Calculated properties

Formula; Method; min. W-W interatomic distance, d_min [Å]
Σ5 (790)/(11 -3 0)[001] asymmetric tilt grain boundary in bcc W; r2SCAN; 2.53